First-principles data

Calculations on Ba2Au4ZnIn3 in P-4m2 with DFT-r2SCAN yield an unscreened intraband plasma energy of 4.24 eV, a lowest principal unscreened plasma frequency of 3.89 eV, a lowest bulk plasmon energy of 8.19 eV, a plasmonic FOM (−Re ε/Im ε) at 633 nm of 0.69, a solar absorptivity of the opaque material of 34 % and a T_lum (film thickness 10 nm) of 27 %.
Calculations on Ca3Pd4Sb4 in Immm with DFT-r2SCAN yield an unscreened intraband plasma energy of 3.36 eV, a lowest principal unscreened plasma frequency of 2.48 eV, a lowest bulk plasmon energy of 13.55 eV, a solar absorptivity of the opaque material of 56 %, a T_lum (film thickness 10 nm) of 42 % and a spectral extent of optical hyperbolicity of 0.00 eV.
Calculations on LuCuSn in P63mc with DFT-r2SCAN yield an unscreened intraband plasma energy of 2.35 eV, a lowest principal unscreened plasma frequency of 1.58 eV, a lowest bulk plasmon energy of 14.11 eV, a solar absorptivity of the opaque material of 50 %, a T_lum (film thickness 10 nm) of 14 % and a spectral extent of optical hyperbolicity of 0.08 eV.
With DFT-r2SCAN, we obtain for Sr8Rh3Ag2 in Cmmm an unscreened intraband plasma energy of 1.88 eV, a lowest principal unscreened plasma frequency of 1.64 eV, a lowest bulk plasmon energy of 8.32 eV, a plasmonic FOM (−Re ε/Im ε) at 633 nm of 0.53, a solar absorptivity of the opaque material of 42 % and a T_lum (film thickness 10 nm) of 39 %.
With DFT-r2SCAN, we obtain for TiNbC in R-3m an unscreened intraband plasma energy of 3.45 eV, a lowest principal unscreened plasma frequency of 2.89 eV, a lowest bulk plasmon energy of 9.40 eV, a solar absorptivity of the opaque material of 46 %, a T_lum (film thickness 10 nm) of 26 % and a spectral extent of optical hyperbolicity of 0.00 eV.
With DFT-r2SCAN, we obtain for LaMgAl in P63mc an unscreened intraband plasma energy of 1.55 eV, a lowest principal unscreened plasma frequency of 1.02 eV, a lowest bulk plasmon energy of 11.42 eV, a solar absorptivity of the opaque material of 44 %, a T_lum (film thickness 10 nm) of 20 % and a spectral extent of optical hyperbolicity of 0.00 eV.
Calculations on ZrMnAs2 in P4/nmm with DFT-r2SCAN yield an unscreened intraband plasma energy of 4.27 eV, a lowest principal unscreened plasma frequency of 2.14 eV, a lowest bulk plasmon energy of 18.73 eV, a plasmonic FOM (−Re ε/Im ε) at 633 nm of 0.11, a solar absorptivity of the opaque material of 42 % and a T_lum (film thickness 10 nm) of 26 %.
With DFT-r2SCAN, we obtain for Rh3Ir7 in C2/m an unscreened intraband plasma energy of 8.78 eV, a lowest principal unscreened plasma frequency of 8.04 eV, a plasmonic FOM (−Re ε/Im ε) at 633 nm of 0.68, a solar absorptivity of the opaque material of 19 %, a T_lum (film thickness 10 nm) of 8 % and a spectral extent of optical hyperbolicity of 0.00 eV.
With DFT-r2SCAN, we obtain for YbZnGaAl2 in I4mm an unscreened intraband plasma energy of 3.97 eV, a lowest principal unscreened plasma frequency of 2.64 eV, a lowest bulk plasmon energy of 14.06 eV, a solar absorptivity of the opaque material of 41 %, a T_lum (film thickness 10 nm) of 16 % and a spectral extent of optical hyperbolicity of 0.00 eV.
With DFT-r2SCAN, we obtain for SrIn2Al2 in I4/mmm an unscreened intraband plasma energy of 4.44 eV, a lowest principal unscreened plasma frequency of 2.67 eV, a lowest bulk plasmon energy of 11.62 eV, a solar absorptivity of the opaque material of 37 %, a T_lum (film thickness 10 nm) of 14 % and a spectral extent of optical hyperbolicity of 0.24 eV.
With DFT-r2SCAN, we obtain for La2AuO4 in Cmce an unscreened intraband plasma energy of 3.20 eV, a lowest principal unscreened plasma frequency of 0.04 eV, a lowest bulk plasmon energy of 1.49 eV, an onset of interband transitions of 1.77 eV, a photon-energy span of the clear window above the plasmon of 0.28 eV and a solar absorptivity of the opaque material of 70 %.
With DFT-r2SCAN, we obtain for Ba2Pt3AuZn4 in P-4m2 an unscreened intraband plasma energy of 3.99 eV, a lowest principal unscreened plasma frequency of 2.85 eV, a lowest bulk plasmon energy of 10.73 eV, a plasmonic FOM (−Re ε/Im ε) at 633 nm of 0.53, a solar absorptivity of the opaque material of 39 % and a T_lum (film thickness 10 nm) of 33 %.
With DFT-r2SCAN, we obtain for Ni2Cu5Zn2 in Cm an unscreened intraband plasma energy of 6.51 eV, a lowest principal unscreened plasma frequency of 5.41 eV, a lowest bulk plasmon energy of 10.88 eV, a plasmonic FOM (−Re ε/Im ε) at 633 nm of 0.69, a solar absorptivity of the opaque material of 29 % and a T_lum (film thickness 10 nm) of 27 %.
Calculations on RhPt4 in I4/m with DFT-r2SCAN yield an unscreened intraband plasma energy of 7.43 eV, a plasmonic FOM (−Re ε/Im ε) at 633 nm of 0.96, a solar absorptivity of the opaque material of 20 %, a T_lum (film thickness 10 nm) of 15 %, a spectral extent of optical hyperbolicity of 0.00 eV and a mean imaginary dielectric constant ε₂ due to interband transitions at wavelengths of 800 to 2500 nm of 60.
Calculations on Hf6Rh5Zn in Immm with DFT-r2SCAN yield an unscreened intraband plasma energy of 3.74 eV, a lowest principal unscreened plasma frequency of 3.10 eV, a lowest bulk plasmon energy of 12.56 eV, a plasmonic FOM (−Re ε/Im ε) at 633 nm of 0.46, a solar absorptivity of the opaque material of 40 % and a T_lum (film thickness 10 nm) of 43 %.
Calculations on Ti6Ge5 in Ibam with DFT-r2SCAN yield an unscreened intraband plasma energy of 2.04 eV, a lowest principal unscreened plasma frequency of 1.24 eV, a lowest bulk plasmon energy of 19.00 eV, a solar absorptivity of the opaque material of 47 %, a T_lum (film thickness 10 nm) of 23 % and a spectral extent of optical hyperbolicity of 0.00 eV.